DFT results

Q: What does r2SCAN, harmonic give for TiCuSn intermetallic (space group #186) (element: Sn)?
A: The root-mean-square displacement of Sn along one axis at 298 K by r2SCAN is 0.08 Å.

Task: estimate the r²SCAN result for SrZnSiSe4 (space group Ama2).
Answer: density 4.44 g/cm³, energy above competing phases -8 meV/atom and cohesive energy 3.75 eV/atom
Experimentally, SrZnSiSe4 (orthorhombic) has a density of 4.503 g/cm³ (calculated from X-ray cell).

Task: estimate the HSE06 result for RbPbF3 (space group R3c).
Answer: theoretical band gap 5.14 eV

Q: What does r²SCAN give for ordered Rb$_{2}$Ba$_{0.5}$Sr$_{0.5}$Ag (space group #156)?
A: The magnetic moment is 0.00 μB/atom.

Task: estimate the DD-r2SCANH with spin-orbit coupling result for tetragonal inverse spinel zinc germanate.
Answer: excess of the least direct gap over the band gap by DD-r2SCANH 0.02 eV

Task: estimate the r²SCAN result for Cr2TiSe4 (space group C2/m).
Answer: magnetic moment 1.14 μB/atom

Task: estimate the r2SCAN+rVV10 result for MgAgAs-type PrNiBi.
Answer: density 9.41 g/cm³ and energy above competing phases 83 meV/atom

Task: estimate the r²SCAN result for KNaPb$_{2}$O$_{3}$ (potassium sodium lead oxide) (space group #17).
Answer: formation energy -1.39 eV/atom